Simulation summary

Cs2TlTiCl6 (space group R-3), neutral vacancy on the Cs sublattice (VCs), 30-atom simulation cell by PBEsol -> total magnetic moment per cell 2 Bohr magnetons, highest spin magnetic moment among all atomic sites 0.660 Bohr magnetons
TaNi3 (space group P63/mmc), (0001) facet, d_slab = 8.5 Å by HSE06 -> theoretical band gap 0.00 eV